{"compound": "GeAs4Te8", "space_group": "F-43m, no. 216", "method": "r2SCAN+rVV10", "density [g/cm³]": 5.68, "energy above competing phases [meV/atom]": 42, "cohesive energy [eV/atom]": 2.77}
{"compound": "ZnGeAsP", "space_group": "Cc, no. 9", "method": "r2SCAN meta-GGA", "volume [Å³/atom]": 21}
{"compound": "Ag2ZnSiO4", "space_group": "Pc, no. 7", "method": "a calculation of effective masses (r2SCAN on HSE06's structure, without spin-orbit coupling)", "density-of-states mass of the electrons [mₑ]": 0.34, "density-of-states mass of the holes [mₑ]": 12.86, "mean hole mass [mₑ]": 5.36, "electrons' least distance to the next band, among the states near their edge [eV]": 3.27, "electron mass in the lightest direction [mₑ]": 0.31, "electron mass in the heaviest direction [mₑ]": 0.40}
{"compound": "alpha-MoSi2", "space_group": "I4/mmm, no. 139", "method": "r2SCAN+rVV10", "net moment [μB/atom]": 0.0}
{"compound": "Hf4NbC4", "space_group": "I4/m", "method": "r2SCAN meta-GGA", "net moment [μB/atom]": 0.0}
{"compound": "Pt17BO36", "space_group": "P-3m1, no. 164", "method": "optB86b-vdW", "density [g/cm³]": 10.36, "energy above competing phases [meV/atom]": 126, "states at Fermi level [per eV per atom]": 0.27}
{"compound": "Tb2PtZn", "space_group": "P21/m, no. 11", "method": "r2SCAN meta-GGA", "remark": "4f moments left out", "net moment [μB/atom]": 0.0}
{"compound": "Sc16RuMo7O48", "space_group": "Fmmm, no. 69", "method": "r2SCAN meta-GGA", "density [g/cm³]": 4.47, "energy above competing phases [meV/atom]": 52, "cohesive energy [eV/atom]": 6.41}